Formula; Space group; System; Theory; Remark; Result
MgO; Fm-3m; Li on Mg's site next to a vacancy of Mg, charge -1, spin 1, about C2v symmetry, nucleus: O with 6 Mg at 2.08 to 2.14 Å, 2.93 Å from the atom with the most spin, mean of 4 alike; PBEsol on HSE06 geometries; -; "a_iso(¹⁷O) -0.41 MHz; ¹⁷O anisotropic HFCC A_aniso (A∥ = A_iso + 2A_aniso) -2.43 MHz; ¹⁷O C_Q -0.52 MHz; spin density integrated over the atom's Voronoi cell 0.032 electrons"
hexagonal lanthanum oxide; -; Si substitutional on La complexed with H at an interstitial site, charge +1, spin 1/2, about C1 symmetry, nucleus: La with 7 O at 2.34 to 2.75 Å, 6.74 Å from the atom with the most spin; r2SCAN on HSE06 geometries; "hardly checked against measurements for such a metal; this charge is never the stable one; probably depends on the cell's size; the orbital term is left out, and may be large; the isotropic part lacks core polarization"; "isotropic hyperfine constant a_iso of ¹³⁹La 22.6 MHz; anisotropic ¹³⁹La hyperfine coupling constant b (A∥ = a + 2b) -0.39 MHz"